Computed values

According to LAK on r2SCAN geometries, an O atom (bonded to 1 In, 1 Ga and 1 Zn; 3.39 Å from the defect) at an O vacancy (charge 0; the missing O was bonded to 2 In, 1 Ga and 1 Zn; nearest metals Ga at 1.6 Å, Zn at 1.7 Å, In at 2.5 Å, In at 3.2 Å and Ga at 3.8 Å) in underdense amorphous InGaZnO4 of density 5.24 g/cm³ (remark: such values missed their lab check; a learned potential made the glass) has a quadrupole coupling C_Q of ¹⁷O of 4.82 MHz. According to r2SCAN, a Ga atom (bonded to 4 O; 3.01 Å from the defect) at interstitial H (charge -1; as a hydroxyl; nearest metals Ga at 2.3 Å, Ga at 2.4 Å, Ga at 2.4 Å, Ga at 2.9 Å and Ga at 3.0 Å) in amorphous gallium-zinc oxide (5:1 Ga:Zn) (remark: such values missed their lab check; a learned potential made the glass; metals trap two of the electrons, and in HSE06 such forms are almost never as stable as charge +1) has a quadrupole coupling C_Q of ⁷¹Ga of 34.9 MHz and a field-gradient asymmetry η of 0.26.